When one H2O molecule in FSG (SiOF) with 7 at.% F (modeled as Si36F8O68) (lowest-energy interstitial site of one cell, centre 2.64 Å from the nearest pristine host atom, shortest contact with the host H···O 1.91 Å, static configuration) is calculated with r2SCAN+rVV10 (remark: the glass is a bond-switching model), the 7th highest harmonic frequency of the guest (host atoms fixed) is 210 cm⁻¹, the 8th highest harmonic frequency of the guest (host atoms fixed) is 160 cm⁻¹ and the 9th highest harmonic frequency of the guest (host atoms fixed) is 80 cm⁻¹.